Calculated properties

intermetallic Mg₃Sn, thin (0001)-oriented layer, about 10 Å thick, with Cd for the outermost Mg / r2SCAN / near-Fermi-level density of states (DOS, window half-width ≈ 0.2 eV): 0.356 states/eV per atom
CsNa3 (space group P4/mmm) / PBEsol / near-Fermi-level density of states (DOS, window half-width ≈ 0.4 eV): 0.699 states/eV per atom / Γ-point frequency of the computational cell's topmost phonon branch: 112.2 1/cm
Hf2Ti6CN7 (space group I4/mmm), Pb substituting for Ti (next to 1 C and 5 N), 1 in 12 / PET-OMAD-S (machine-learned potential) / substitutional energy: 8.25 eV
Sb₂SSeI₂ (space group No. 11), substitutional lead on the antimony site (Pb_Sb) (5-fold site), 25% Pb / r2SCAN+rVV10 / calculated max. energy gap near EF: 1.356 eV / calculated occupied-unoccupied gap: 0.000 eV
HfZrGe2O8 (space group I-4), neutral H interstitial, 24-atom cell, from the pure elements / PBEsol (remark: doubtful: it includes the strain energy of another functional's geometry) / defect formation enthalpy ΔHf: 2.06 eV
Mg4Se3Te (space group Cm) / LDA (remark: doubtful) / reciprocal of the direction-averaged inverse hole effective mass: 0.544 mₑ
ScSbSe2Te (space group R3m) / LDA / calculated lowest direct bandgap: 0.587 eV
TaNbAl10 (space group P312), Sn substituting for Al (site 4 of 5), 10% Sn / LDA (remark: doubtful) / near-Fermi-level density of states (DOS, window half-width ≈ 0.4 eV): 0.329 states/eV per atom
LiOsO₃ (lithium osmium oxide) (space group No. 167) / PBEsol / mean atomic volume: 9.7 Å³/atom
SnPbAl₄O₈ (tin lead aluminum oxide) (space group No. 6) / PBEsol (remark: doubtful) / reciprocal of the direction-averaged inverse hole effective mass: 2.450 mₑ
tetragonal LaOF, neutral fluorine-site vacancy (V_F), 24-atom cell / PBEsol / total spin moment per cell: 1 Bohr magnetons / max. atomic spin moment ms: 0.040 Bohr magnetons
Na₂MoO₄ (sodium molybdenum oxide) (space group No. 141), substitutional lithium on the sodium site (Li_Na), 1 in 8 / PBEsol / substitutional energy: -0.13 eV
rock-salt KCl (space group Fm-3m), (001) surface, 15.6 Å film / r2SCAN / electron affinity (EA): 0.72 eV; vs observed: KCl (Fm-3m): electron affinity 0.38 eV (single crystal, additively coloured crystal with K colloids, 300-450 C, assuming metal work function 2.2 eV, electronic conductivity temperature dependence)
cubic Ag2O (space group Pn-3m), (111) surface, 10.9 Å film / PBEsol / average nearest-neighbor distance: 2.041 Å / slab thickness d between the centres of the outermost atoms: 9.499 Å / smallest interatomic separation: 2.013 Å
hexagonal close-packed Pb(0001) slab, 11.9 Å film / PBE / work function: 3.77 eV; vs observed: Pb (A1 (fcc), Fm-3m): work function 4.02 eV (thermionic emission)
ordered Mo₀.₅W₀.₅O₃ (space group No. 99) / PBE (remark: doubtful) / unit-cell parameter c: 4.106 Å
karrooite (Ti₂MgO₅), (001) surface, 10.0 Å film / PBEsol / electron affinity (EA): 3.88 eV
BaSnF4 (space group P4/nmm), sheet, 2 layers / RPBE+D3 / ionization potential (IP): 5.46 eV
Si₂CGe(112̄0) slab (space group No. 160), 6.7 Å film / PBEsol / work function: 4.54 eV
ordered Ga₀.₅Al₀.₅N (space group No. 156), substitutional silicon on the gallium site (Si_Ga), 1 in 9 / PET-OMAD-S (machine-learned potential) / substitutional energy: -1.33 eV
In2GaP2Bi (space group P3m1), Ge substituting for Bi, 1 in 4 / r2SCAN (remark: doubtful) / substitutional energy: -0.13 eV
PtSeTe (space group P3m1), neutral F interstitial, 27-atom cell / LDA / near-Fermi-level density of states (DOS, window half-width ≈ 0.4 eV): 0.297 states/eV per atom
NbMoW₂Se₈ (niobium molybdenum tungsten selenide) (space group No. 25) / r2SCAN+D3(BJ) / formation energy: -0.74 eV atom⁻¹
TlBPAs (space group R3m), Ge substituting for As, 14.3% Ge / r2SCAN / near-Fermi-level density of states (DOS, window half-width ≈ 0.4 eV): 0.134 states/eV per atom